Computed values

Crystal, Space group, System, Theory, Remark, Result, experiment
"Al2O3: α-Al2O3 with 4 N added and 2 O removed, in charge state −2, structure 2a3b9c", -, -, r²SCAN, -, E − E_initial -0.71 eV, -
barium monosilicide, Pnma, -, r²SCAN, -, net magnetization 0.00 Bohr magnetons per atom, -
TlPb2O2Br, Cmcm, -, HSE06+D3, -, volume 27.1 Å3/atom, -
N2 bound to the (001) face of NaF strained by −3%, -, -, CCSD(T) embedded in MP2 and periodic PBE-D3, -, binding energy 0.0746 eV, -
CdAl2Se4, I-42m, (103) surface, "HSE06, with the vacuum from r2SCAN+rVV10", -, "ionisation potential at the HSE06 level 6.81 eV; EA (HSE06, most stable surface) 3.94 eV", -
barium hydroxide, Cm, -, r2SCAN+rVV10, -, ρ 4.23 g cm⁻³; atomization energy per atom 4.43 eV atom⁻¹, Ba(OH)2 (phase not stated): density 4.5 g/cm³ (298 K)
Tl2Zn3Se2S2, P-4m2, -, r2SCAN+rVV10, -, volume 23.3 Å3/atom, -
LuYF6, P-6, -, r²SCAN, -, theoretical electronic band gap 8.72 eV, -
Au/Ag(111) at −1% strain, -, -, RPBE with the computational hydrogen electrode, -, ORR overpotential 0.837 V, -
HgMo6S8 Chevrel phase(11-23) surface, -, -, r²SCAN, perhaps lowered by a distortion, surface energy σ 0.52 J/m2, -
AcIr(211) surface, Pm-3m, -, GGA-PBE, -, work function 2.82 eV, -
Ca2NdNi4, R-3m, face: (0 0 1), "r2SCAN, with faces that a learned potential relaxed and DFT didn't", -, "E_f (5 nm NP, from slabs relaxed by MLIP, not DFT) -0.025 eV atom⁻¹", -
Nb3GaN(130) surface, Cmcm, -, "PET-MAD (on structures that it relaxed, not DFT)", -, MLIP activation barrier E_a for N2 dissociation from the gas phase at MLIP-optimized geometries 0.00 eV; MLIP activation barrier E_a for dissociation of adsorbed N2 at MLIP-optimized geometries 0.97 eV, -
K4Li2BiSb, Amm2, -, HSE06+D3, -, theoretical direct band gap 1.49 eV; ρ 3.13 g cm⁻³; E_hull (compound itself excluded from the hull) 61 meV atom⁻¹, -
TbTh2Al6, P6/mmm, -, r²SCAN, -, ρ 6.45 g cm⁻³; E_hull (compound itself excluded from the hull) 21 meV atom⁻¹; electronic density of states at the Fermi level N(E_F) 0.19 per eV per atom, -
In6WO12, R-3, -, HSE, -, theoretical direct band gap 3.72 eV, -
Zn5O2(PO4)2, P21/c, -, r²SCAN, -, volume 11.3 Å3/atom, -
Mg2HfNb6O11, P-3m1, -, HSE06 with spin-orbit coupling, -, theoretical electronic band gap 0.12 eV, -
"Si: silicon with 2 O and 2 P added, and 2 Si removed, in charge state +1, structure 7b6806", -, -, PBEsol, -, E − E_initial -0.73 eV, -
pyrochlore Hg2Ta2O7, -, -, r2SCAN+rVV10, -, ΔH_f -2.20 eV atom⁻¹, -
TbCo2P2(103) surface, I4/mmm, -, "PET-MAD, on a structure that it relaxed and DFT didn't", -, "C adsorption energy from a machine-learned potential (structure relaxed with the same potential) 3.54 eV; CH3 adsorption energy from relaxation with a machine-learned potential 0.65 eV; ΔE_ads(C) − ΔE_ads(CH3) (MLIP energies, MLIP-relaxed geometry) 2.88 eV", -
MgZr, P-3m1, -, r²SCAN, -, ΔH_f 0.04 eV atom⁻¹, -
CsNbO3, R-3, -, r2SCAN+rVV10, -, ΔH_f -2.74 eV atom⁻¹, -
ThRu(210) surface, Pm-3m, -, GGA-PBE, -, work function 2.87 eV, -